First-principles data

## orthorhombic ordered Ge$_{0.5}$Si$_{0.5}$O$_2$ (space group Fdd2)
SevenNet-l3i5+D3(BJ) (machine-learned potential) results
V/N: 15.1 Å3/atom

## NiPtBi3 (space group P21/m), -0.75% uniaxial strain along [001]
HSE06 results
V/N: 23.2 Å3/atom

## tetragonal AgCuInGaSe$_4$ (space group I$\bar{4}$), +1% biaxial strain in the (100) plane
r²SCAN results
V/N: 24.9 Å3/atom

## La4PtO8 (space group Cmmm)
PBEsol results
V/N: 14.1 Å3/atom